crystal, case, functional, result
[Sn(C3H4N2)(H2O)3]²⁺(aq), "distorted seesaw, singlet, ligand bound by 1 ring N, protonated at ring N; ligand, in any protonation state: pyrazole", B3LYP-D4/C-PCM with no outer waters, bond length from Sn to the ligand's ring N 2.270 Å; shortest bond length from Sn to water 2.326 Å; longest bond length from Sn to water 2.472 Å
aqueous [Sn(C3H4N2)(OH)(H2O)2]⁺, "distorted seesaw, singlet, ligand bound by 1 ring N, protonated at ring N; ligand, in any protonation state: pyrazole", B3LYP-D4/C-PCM with no outer waters, bond length from Sn to the ligand's ring N 2.292 Å; bond length from Sn to hydroxide 2.086 Å; shortest bond length from Sn to water 2.531 Å; longest bond length from Sn to water 2.583 Å
[Sn(C6H5N3)(OH)(H2O)2]⁺ in aqueous solution, "distorted seesaw, singlet, ligand bound by 1 ring N, protonated at ring N; ligand, in any protonation state: benzotriazole", B3LYP-D4/C-PCM with no outer waters, bond length from Sn to the ligand's ring N 2.452 Å; bond length from Sn to hydroxide 2.065 Å; shortest bond length from Sn to water 2.479 Å; longest bond length from Sn to water 2.551 Å